epsilon-Sn2Au, (100) surface plane, 7.1-Å-thick slab; GGA-PBE; DOS within ~0.2 eV of EF: 0.472 states/eV per atom
vanadium dioxide (VO2), thin (100)-oriented layer, thickness ≈ 11 Å, Se substituted for the outermost O; DFT-LDA; average nearest-neighbor distance: 1.902 Å; thickness d from the bottommost to the topmost atom: 12.50 Å; nearest-neighbour distance from a substitution site to the rest of the slab: 2.411 Å
FeB-type NiY; r2SCAN meta-GGA (remark: doubtful: it includes the strain energy of another functional's geometry); heat of formation: -0.39 eV/atom
Al2Ga in C2/m, neutral missing Ga atom, supercell of 36 atoms, under gallium-rich conditions; PET-OMAD-S (machine-learned potential); formation energy E_f: 0.44 eV
HfTi2Si3O12 in P1; r2SCAN0 (remark: doubtful: it includes the strain energy of another functional's geometry); TiSiO4–HfSiO4 mixing energy (P2 endmembers as reference): 0.612 meV atom⁻¹
GaAuTe2 in R3m, (11-20) surface plane, 4.5-Å-thick slab; GGA-PBEsol (remark: doubtful: it includes the strain energy of another functional's geometry); surface energy: 0.15 J/m²
LiNbO3-type lithium tantalate; BLYP (remark: doubtful: it includes the strain energy of another functional's geometry); heat of formation: -2.85 eV/atom; vs lab value: formation enthalpy -1419.2 kJ/mol (hexagonal, 298 K)
NiCoV2Si2 in P-4m2; GGA-PBE (remark: doubtful); DOS within ~0.4 eV of EF: 0.727 states/eV per atom; spin polarization around the Fermi energy: 37.52 %
SnTiSe4 in Imma; GGA-PBE; lattice parameter a: 7.151 Å; length of lattice vector b: 7.898 Å; c-axis length: 11.01 Å; density ρ: 5.156 g/cm^3; average nearest-neighbor distance: 2.615 Å; shortest interatomic contact: 2.578 Å
Mo3GeSi5 in Fmm2, Al substituting for Si (next to 3 Ge, 5 Mo and 2 Si), 1 in 15; r2SCAN meta-GGA; DOS within ~0.4 eV of EF: 0.204 states/eV per atom
strontium chloride (SrCl2), thin (010)-oriented layer, thickness ≈ 13 Å, F substituted for the outermost Cl; GGA-PBEsol; CBM depth below vacuum: 1.45 eV
Sn3Ge2Si in P3m1, (11-20) surface plane, hydrogen-terminated film, 6.4 Å thick; GGA-PBE; ionization energy: 4.82 eV